DFT results

gas-phase reaction Mo(OMe)6 → Mo(OMe)5 + OMe
functional: r2SCAN-D4//PBE0-D3(BJ)
remark: not checked against measurements
bond dissociation energy at 298 K (as an enthalpy): 251.1 kJ/mol

gas-phase reaction Ag(OMe) → Ag + OMe
functional: ωB97M(2)//PBE0-D3(BJ)
remark: not checked against measurements
bond dissociation energy at 298 K (as an enthalpy): 173.7 kJ/mol

gas-phase reaction Nb(nPr)Cl4 → NbCl4 + nPr
functional: ωB97M-V//PBE0-D3(BJ)
remark: not checked against measurements
bond dissociation energy at 298 K (as an enthalpy): 147.6 kJ/mol
ΔG (298 K, 1 bar): 89 kJ/mol
ΔG (500 K, 1 bar): 48 kJ/mol
ΔG (700 K, 1 bar): 8 kJ/mol

gas-phase reaction WOF4(SMe2) → WOF4 + Me2S
functional: PBE0-D3(BJ)
remark: this method missed its lab check
bond dissociation energy at 298 K (as an enthalpy): 76.0 kJ/mol
ΔrS(298 K, 1 bar): 155 J/(mol K)